## RbK3Au2Bi2 (space group Pm)
r2SCAN+rVV10 results
minimum gold–bismuth bond distance d_min: 2.74 angstrom
minimum potassium–gold bond distance d_min: 3.50 angstrom
minimum rubidium–gold bond distance d_min: 3.60 angstrom

## Ca2PdCu3Ge4 (space group P-4m2)
r2SCAN results
minimum copper–germanium bond distance d_min: 2.39 angstrom
minimum palladium–germanium bond distance d_min: 2.48 angstrom
minimum calcium–germanium bond distance d_min: 3.19 angstrom